PdTl2I5Cl (space group Pc) by hybrid DFT (HSE06) → calculated lowest direct bandgap 0.90 eV
HfCs2O3 (space group Cmcm) by hybrid DFT (HSE06) → calculated lowest direct bandgap 5.54 eV